First-principles data

Calculations on LaB7C (#187) with r2SCAN meta-GGA yield a formation energy of 0.34 eV/atom.
With WC, we obtain for Mo2AsP (#26) a formation energy of -0.45 eV/atom.